DFT results

Task: estimate the HSE06 result for SnCaTe2 (space group Pm).
Answer: calculated smallest direct gap 0.56 eV

Q: What does PBEsol, Reuss's bound at 300 K give for La3Li2I5 (space group P-3m1)?
A: The PBEsol-calculated K_Reuss at 300 K is 35 GPa.

Q: What does r2SCAN give for barium selenite (BaSeO3) (space group R3m)?
A: The calculated VBM–CBM gap is 3.22 eV.

Task: estimate the r2SCAN+rVV10 result for ScS2CN (space group P2_1/m).
Answer: energy above the convex hull of competing phases 175 meV/atom